Calculated properties

With one-shot HSE06 on r2SCAN+rVV10 orbitals and geometries, we obtain for bulk zinc blende (F-43m) ZnO (remark: not checked against measurements) an energy above the bulk wurtzite phase (P63mc) of 22.6 meV per cation.